First-principles data

1. La₃CuAl₃Si₂ in P6̄2m, no. 189: r2SCAN meta-GGA resistivity ρ at 300 K 115.6 μΩ·cm
2. Ta₂MoZn in P4/mmm, no. 123: GGA-PBEsol resistivity ρ at 300 K 15.9 μΩ·cm
3. AgNiTe₂ in R3̄m, no. 166: GGA-PBEsol resistivity ρ at 300 K 19.7 μΩ·cm
4. Ti₂Ag₂C in R3̄m, no. 166: GGA-PBEsol resistivity ρ at 300 K 33.2 μΩ·cm
5. Mg₃ScS₄ in Cmmm, no. 65: GGA-PBEsol resistivity ρ at 300 K 30.5 μΩ·cm
6. V₆PtMg in Pm3̄, no. 200: r2SCAN meta-GGA (remark: doubtful) resistivity ρ at 300 K 145.4 μΩ·cm
7. Ta₂GeSi₃ in Amm2, no. 38: GGA-PBEsol resistivity ρ at 300 K 10.0 μΩ·cm; vs expt.: TaGe0.5Si1.5 (alloy, P6222): resistivity = 73 μΩ cm (298 K)
8. LiBa₂RuO₆ in Fm3̄m, no. 225: GGA-PBEsol resistivity ρ at 300 K 48.3 μΩ·cm
9. ZrRh2 in P63/mmc, on the lattice of NbRh2: r2SCAN meta-GGA resistivity ρ at 300 K 22.0 μΩ·cm
10. La2ZnO2 in I4/mmm: r2SCAN meta-GGA (remark: doubtful) resistivity ρ at 300 K 71.6 μΩ·cm
11. V₂NbSb in Ama2, no. 40, on the lattice of Ti2NbSb: GGA-PBEsol (remark: doubtful) resistivity ρ at 300 K 175.0 μΩ·cm
12. TiNiSi₄ in P4/mmm, no. 123, -1.6% biaxial strain in the (100) plane: r2SCAN meta-GGA resistivity ρ at 300 K 15.7 μΩ·cm
13. AuRhCuZn in F-43m: r2SCAN meta-GGA resistivity ρ at 300 K 3.6 μΩ·cm
14. YScCTe in P6₃mc, no. 186: GGA-PBEsol resistivity ρ at 300 K 59.3 μΩ·cm
15. PtAl₃ in P2₁/m, no. 11: GGA-PBEsol resistivity ρ at 300 K 20.5 μΩ·cm
16. Au₂AgIn in C2/m, no. 12: GGA-PBEsol resistivity ρ at 300 K 7.6 μΩ·cm
17. LaGaAl in P63/mmc: GGA-PBEsol resistivity ρ at 300 K 41.5 μΩ·cm
18. HfNbSi2As2 in P4mm: GGA-PBEsol resistivity ρ at 300 K 19.6 μΩ·cm
19. Sr₂InSi in Amm2, no. 38: r2SCAN meta-GGA resistivity ρ at 300 K 56.5 μΩ·cm
20. ZrMoN in P4/nmm, no. 129, -0.5% uniaxial strain along [110]: r2SCAN meta-GGA resistivity ρ at 300 K 19.0 μΩ·cm
21. TiMoRu₃Ir₃ in P4mm, no. 99, on the lattice of TiMoRu3Ni3: r2SCAN meta-GGA resistivity ρ at 300 K 11.5 μΩ·cm
22. infinite-layer CaCuO₂, +1.6% biaxial strain in the (110) plane, other dimensions held: r2SCAN meta-GGA resistivity ρ at 300 K 7.5 μΩ·cm
23. Ir₂PtCuAl₄ in C222, no. 21: r2SCAN meta-GGA resistivity ρ at 300 K 17.0 μΩ·cm
24. NbNiSi in P6̄2m, no. 189: r2SCAN meta-GGA resistivity ρ at 300 K 121.6 μΩ·cm